compound, symmetry, system, theory, remark, result
TeSe2, No. 5, -, rVV10, doubtful: it relaxed to a cell whose proportions differ from the given one's by over 8%, lowest optical phonon frequency at Γ (imaginary shown as negative) 99.58 cm-1
GaInB2As4, No. 38, using the InGaB2P4 cell parameters, HSE06, doubtful, calculated minimum direct band gap 0.702 eV
Al6WO12, R-3, at 4 GPa, HSE06, -, calculated minimum direct band gap 4.313 eV
ordered Hg0.25Cd0.75Se, No. 215, -, PET-OMat-S (machine-learned potential), without LO-TO splitting, highest Γ-point phonon frequency 167 cm-1
VNb2Ti2N5, No. 156, -, MS-PBEl, -, volume 10.0 Å³/atom
BiMoBaO6, No. 149, using the BaMoSbO6 cell parameters, HSE06, without LO-TO splitting, highest Γ-point phonon frequency 743 cm-1
MnGa2S3O, P1, -, r2SCAN, -, highest Γ-point phonon frequency of the simulation cell 599.2 cm-1; enthalpy of mixing ΔH_mix from the I-4 end members MnGa2S4 and MnGa2O4 30.08 meV/atom
PtRuW2, No. 123, -, PET-MAD-S 1.6 (machine-learned potential), -, lowest optical phonon frequency at Γ (imaginary shown as negative) 97.40 cm-1
1T-PdSe2, -, uniaxially strained by -2% along [0001], MACE-MPA-0 (machine-learned potential), -, strain energy per atom 1.005 meV/atom; uniaxial stress (tension positive) -0.821 GPa
AgPdTi2, No. 225, using the Sc2PdAg cell parameters, optB86b-vdW, -, net spin moment 0.51 μ_B/atom
Ti2PtPdGa2, P-6m2, at 12 GPa, MACE-MPA-0 (machine-learned potential), -, lowest optical phonon frequency at Γ (imaginary shown as negative) 62.12 cm-1
In4P2AsSb, P3m1, "-3% biaxial strain in the (0001) plane, other dimensions held", GFN1-xTB (tight binding), without LO-TO splitting, highest Γ-point phonon frequency 369 cm-1
In2NaRbBr4, No. 10, -, MACE-MPA-0 (machine-learned potential), -, lowest optical phonon frequency at Γ (imaginary shown as negative) -26.93 cm-1
AlNiZr2, No. 25, -, HISS, without LO-TO splitting, highest Γ-point phonon frequency 358 cm-1
Al2InSb3, No. 119, -, GLLB-SC, -, calculated minimum direct band gap 1.512 eV
Al2La2SeS3, No. 6, -, PBEsol, -, CBM effective mass 0.59 mₑ